{"compound": "FeGa", "space_group": "Cmcm", "method": "PET-OMat-S (machine-learned potential)", "remark": "not the ground state", "lowest optical phonon frequency at Γ (imaginary shown as negative) [1/cm]": -39.82}
{"compound": "Li2HgPbO4", "space_group": "I-42m", "method": "SevenNet-0 (machine-learned potential)", "remark": "doubtful: it relaxed to a cell whose proportions differ from the given one's by over 8%", "lowest optical phonon frequency at Γ (imaginary shown as negative) [1/cm]": 40.90}
{"compound": "orthorhombic TiAgB", "space_group": "Cmcm, No. 63", "system": "(100) biaxial strain, ε = -2.4%", "method": "MACE-MPA-0 (machine-learned potential)", "lowest optical phonon frequency at Γ (imaginary shown as negative) [1/cm]": 112.4}
{"compound": "BaSrMgB2S6", "space_group": "Cm", "method": "PBEsol", "lowest optical phonon frequency at Γ (imaginary shown as negative) [1/cm]": -52.04, "average ε_∞": 5.369, "long-wavelength index of refraction (isotropic average)": 2.317}
{"compound": "L12 Pd3Sn", "space_group": "Pm-3m", "method": "LDA", "lowest optical phonon frequency at Γ (imaginary shown as negative) [1/cm]": 114.3}
{"compound": "monoclinic Ta2CuPdAl2", "space_group": "C2/m, No. 12", "method": "EAM (force field)", "remark": "doubtful: it relaxed to a cell whose proportions differ from the given one's by over 8%", "lowest optical phonon frequency at Γ (imaginary shown as negative) [1/cm]": -61.67}
{"compound": "tetragonal Ni2CuPb", "space_group": "I4/mmm, No. 139", "method": "vdW-DF3-opt2", "lowest optical phonon frequency at Γ (imaginary shown as negative) [1/cm]": 113.4}
{"compound": "tetragonal MgZrN2", "space_group": "I4_1/amd, No. 141", "method": "PBEsol", "lowest optical phonon frequency at Γ (imaginary shown as negative) [1/cm]": 175.1}
{"compound": "tetragonal MgAgSn2", "space_group": "P4/mmm, No. 123", "method": "PET-OMAD-S (machine-learned potential)", "lowest optical phonon frequency at Γ (imaginary shown as negative) [1/cm]": 33.59}
{"compound": "tetragonal Cd4Co", "space_group": "I4/m, No. 87", "system": "(001) biaxial strain, ε = +0.75%", "method": "r2SCAN", "lowest optical phonon frequency at Γ (imaginary shown as negative) [1/cm]": 28.80}
{"compound": "tetragonal NbNi2Si3", "space_group": "P-4m2, No. 115", "system": "lattice parameters set to VNi2Si3 values", "method": "PBEsol", "lowest optical phonon frequency at Γ (imaginary shown as negative) [1/cm]": 154.6}
{"compound": "cubic RhRuAl2", "space_group": "Fm-3m, No. 225", "system": "lattice parameters set to RhCoAl2 values", "method": "PET-OMAD-S (machine-learned potential)", "lowest optical phonon frequency at Γ (imaginary shown as negative) [1/cm]": 240.8}
{"compound": "trigonal MgPt3Ag2", "space_group": "P-3m1, No. 164", "method": "PBEsol", "lowest optical phonon frequency at Γ (imaginary shown as negative) [1/cm]": 65.53}
{"compound": "orthorhombic Y2ScInN4", "space_group": "Cmmm, No. 65", "system": "+2.4% (001) biaxial strain, out-of-plane dimension fixed", "method": "r2SCAN", "lowest optical phonon frequency at Γ (imaginary shown as negative) [1/cm]": -49.34}
{"compound": "tetragonal Zr2AgZn", "space_group": "P4/mmm, No. 123", "method": "r2SCAN", "lowest optical phonon frequency at Γ (imaginary shown as negative) [1/cm]": 100.6}
{"compound": "monoclinic Ba2SrCu3O6", "space_group": "C2/m, No. 12", "system": "(100) biaxial strain, ε = +0.8%", "method": "PET-OMAD-S (machine-learned potential)", "lowest optical phonon frequency at Γ (imaginary shown as negative) [1/cm]": 100.6}